Simulation summary

* solid Cu(hfac)2, molecular solid, space group: P-1, formula units per primitive cell: 1: r²SCAN+rVV10//rev-vdW-DF2 (remark: the same calculation in rev-vdW-DF2 missed its lab check on differences between like compounds; melting and decomposition are ignored; a very soft mode may overstate the entropy and pressure) log10 of the vapor pressure in Pa at 0 °C -7.4, log10 of the vapor pressure in Pa at 25 °C -5.2, log10 of the vapor pressure in Pa at 50 °C -3.3, log10 of the vapor pressure in Pa at 100 °C -0.4, sublimation temperature T_sub at a vapour pressure of 1 mmHg 429 K
* GaN (P63mc, no. 186), periodically ordered alloy containing 1 Sc_Ga per 4 Ga lattice sites, wurtzite, charge-neutral Ga3ScN4 supercell, space group P3m1, Sc occupying entire (0001) planes, uniaxial tension along [0001], other stress components relaxed: RPBE tensile stress (true) at 13.8% extension 23.6 GPa, tensile stress (true) at 15% extension 23.5 GPa, tensile stress (true) at 16.2% extension 22.6 GPa, tensile stress (true) at 17.5% extension 21.3 GPa
* wurtzite AlN with Sb on 8.33% of the cation sites, stress-free, one quasi-random Al44Sb4N48 cell, single domain: DFT-LDA (remark: the same calculation in r2SCAN+rVV10 missed its lab check) piezoelectric charge coefficient (d33) 4.0 pm/V, piezoelectric charge coefficient (d31) -1.9 pm/V, piezoelectric charge coefficient (d15) -1.5 pm/V, d33,f piezo coefficient of a clamped thin film (c-axis direction) 2.84 pm/V
* single Mg atom on a pristine 2D InSe sheet, one monolayer thick and freestanding: r²SCAN+rVV10 (remark: not checked against measurements; may not be converged; a trap on the path costs more to leave) through-plane migration barrier across the sheet from the landing site 0.90 eV
* bixbyite In2O3 (Ia-3, no. 206), (Ga_{In}–V_{In}) defect complex, most stable configuration on the diffusion path: DFT (PBEsol) (remark: a rival form or path lies close; not checked against measurements) lowest principal value of the defect elastic dipole, q = -3, Fermi energy at the valence-band maximum (expansion positive) -5.6 eV, intermediate principal double-force moment of the defect (elastic dipole, positive = expansive), charge -3, Fermi level at the top of the valence band -1.5 eV, largest elastic dipole eigenvalue at charge -3, Fermi energy at the valence-band maximum (positive if the lattice expands) -1.1 eV
* amorphous SiO2 with 4.1 OH/nm², band of the symmetric Si-Cl stretch of Cl bonded to Si (mixed with the skeletal bend at Si bonded to C, two Cl and O; one mode per cell) at the reacting site after the step O-H* + Si(nPr)Cl3 → O-Si(nPr)Cl2* + HCl, simulation cell of 1.5 nm²: DFT (PBEsol) (remark: not checked against measurements; one small patch, and a learned potential made the glass; the product may have lower forms; less sure, as it couples to atoms that were held) infrared intensity I⊥ (per cell, field perpendicular to the surface plane) 6.2 km/mol
* reaction Mo((CH3)3CN)2* + O* → Mo(CH3C(CH2)(CH3)N)((CH3)3CN)* + OH* on Mo(111): rev-vdW-DF2 (remark: this method puts whole depositions too far uphill) reaction energy with each species adsorbed separately 0.54 eV
* substitutional Mg at the Co site 0.9 Å below the Co/Si-terminated CoSi(100) surface, off-site relaxation of Mg: rev-vdW-DF2 Mg height above the topmost atoms of the clean surface 0.97 Å, off-centre displacement of the magnesium atom 1.84 Å, closest magnesium–silicon contact distance 2.55 Å, closest magnesium–cobalt contact distance 2.76 Å, net Bader charge of Mg 1.38 e, maximum host-atom displacement Δr_max 0.35 Å
* wurtzite-structure AlN with 8.33% of its cation sites occupied by Sc, film orientation (0001), +3% biaxial strain, single quasi-random Al44Sc4N48 supercell, lowest unconstrained path located for switching 48 formula units: HSE06 on r²SCAN+rVV10 geometries (remark: not checked against measurements) energy barrier for polarization reversal 68.4 meV per formula unit
* dissociative attachment of a free electron to RuF3(OH) (gas phase, products RuF2(OH)⁻ and F): r²SCAN-D4//ωB97X-D3(BJ) (remark: not checked against measurements; a ground state's spin is unsure) thermochemical threshold at 0 K 1.80 eV
* glassy InGaZnO4, In atom (with a share of the trapped electrons; neighbours O at 2.20, 2.20, 2.21 and 2.29 Å; nearest metal Zn at 2.64 Å; 1.67 Å from the defect) at an O vacancy (charge 0; the missing O was bonded to 1 In, 1 Ga and 2 Zn; nearest metals In at 1.7 Å, Zn at 1.9 Å, Zn at 2.1 Å, Ga at 2.6 Å and In at 3.3 Å): LAK on r²SCAN geometries (remark: such values missed their lab check, which had only other elements; a learned potential made the glass) ¹¹⁵In C_Q -168 MHz, quadrupole asymmetry parameter η 0.46
* β-Si3N4 (P63/m), vacancy of Si next to interstitial H, charge -3, Cs symmetry, local vibrational mode: the highest of 2 found about its light atoms, mainly a stretch of N-H: HSE06 at r²SCAN's lattice harmonic vibrational frequency 3307 cm-1
* tetragonal (P42/nmc) ZrO2 co-doped with 3.12 at.% Ca and 6.25 at.% Nb (cation basis), no applied stress, one SQS realization with cell contents Zr29Nb2CaO64: DFT-LDA (remark: the same calculation in r2SCAN+rVV10 missed its lab check) mean static dielectric constant at fixed strain 37.4, lowest eigenvalue of the clamped static dielectric tensor 23.8, second-largest principal static permittivity at constant strain 43.4, largest principal static dielectric constant at fixed strain 45.0
* Ti (P63/mmc, no. 194), vacancy-assisted Co migration, substituting for Ti, as a complex with a vacant Ti site: PBEsol on r²SCAN geometries (remark: not checked against measurements) impurity–vacancy binding energy (positive if attractive) 0.17 eV
* Bi5Cu4S10 (C2/m, no. 12), r2SCAN-optimized geometry with lattice parameters b < c < a: r²SCAN + spin-orbit coupling + Boltzmann transport with a constant mean free path (remark: not checked against measurements) orbital contribution to the transverse MR ratio (3-axis avg., B·λ = 100 T·nm) 2.8 %, orbital contribution to the transverse MR ratio (3-axis avg., B·λ = 1000 T·nm) 86 %, orbital magnetoresistance with field parallel to current (average of three axes, B times mean free path = 100 T nm) 1.6 %, orbital magnetoresistance with field parallel to current (average of three axes, B times mean free path = 1000 T nm) 32 %
* solid Ga2(NHtBu)2Cl4, molecular crystal, space group P21/c, 2 formula units per primitive cell: r²SCAN-D4//rev-vdW-DF2 (remark: the same calculation in rev-vdW-DF2 missed its lab check on differences between like compounds; melting and decomposition are ignored; this method overstates metal-organics' vapor pressures, on average over tenfold; a very soft mode may overstate the entropy and pressure) log10 of the vapor pressure in Pa at 25 °C -2.2, log10 of the vapor pressure in Pa at 100 °C 1.6, log10 of the vapor pressure in Pa at 150 °C 3.4, log10 of the vapor pressure in Pa at 200 °C 4.8, sublimation temperature T_sub at a vapour pressure of 1 mmHg 387 K
* Al(dmap)Cl adsorbed on Al/Ni-terminated NiAl(110), dmap: 1-dimethylamino-2-propoxide: rev-vdW-DF2 (remark: this method missed its lab check) formation energy (against Al(s), CH4(g), H2O(g), NH3(g), HCl(g) and H2(g)) -0.03 eV
* BN (F-43m, no. 216), three-layer twin on (111), both interfaces combined: HSE06 on r²SCAN geometries fault-induced potential step ΔV (electron potential energy), crossing towards the cation face 0.089 eV
* sinoite (Si2ON2), Sr_{Si}: HSE06 hybrid DFT (remark: a further charge may be stable) highest stable charge q 2 e, q_min (lowest stable charge state) -2 e
* the reaction Ru(dmbd)(CO)3(g) + 6 HCOOH(g) → Ru(s) + 15 CO(g) + 11 H2(g), dmbd: 2,3-dimethylbutadiene: RPBE//rev-vdW-DF2 (remark: this method missed its lab check, putting depositions too far uphill) ΔEel for the reaction 15.77 eV, Gibbs free energy of reaction at 200 °C and 1 bar partial pressure of each gas 0.30 eV, Gibbs free energy of reaction at 300 °C and 1 bar partial pressure of each gas -2.31 eV, Gibbs free energy of reaction at 400 °C and 1 bar partial pressure of each gas -4.93 eV
* the gas-phase dissociative electron attachment e⁻ + TiCpCl3 → TiCpCl2 + Cl⁻: r²SCAN-D4//ωB97X-D3(BJ) (remark: not checked against measurements) thermochemical threshold at 0 K 0.29 eV
* Ni segregant at the Ti-terminated Mo(110)/TiN(111) coincidence interface, one solute per 0.98 nm² of interface, lattice-matched at 14:13 surface cells with a 0.8° twist, mismatch strain of 0.2% and -2.7% taken up by TiN: RPBE (remark: the same calculation in r2SCAN missed its lab check; an idealized interface, with no sites tried inside the TiN) Rice-Wang embrittlement energy per solute atom, signed negative for embrittlers and positive for cohesion enhancers, solute ending up on the Mo fracture surface -0.40 eV
* bare NiSi(010), in the setting Pnma, whose b is the shortest axis, Cl atom (in C2H6ClSi; bonded to Si, and to Ni of the surface) of reacted SiMe2Cl2 (split into C2H6ClSi (on Ni and Si) and Cl (on Si)), coverage 0.89 per nm²: r²SCAN+rVV10 (remark: the thin slab distorts; the surface is metastable, as it has a lower form; other products may be lower) chlorine–silicon bond length 2.17 Å, Cl(adsorbate)-Ni(surface) bond distance 2.42 Å, height relative to the topmost heavy atom of the surface before adsorption 2.5 Å
* freestanding (110)-oriented rutile TiO2 (P42/mnm) film 6 cation layers thick, unpassivated: one-shot HSE06 on r²SCAN+rVV10 orbitals and geometries (remark: not checked against measurements; the k-mesh can miss a band edge) E_vac − E_VBM averaged over both surfaces 8.32 eV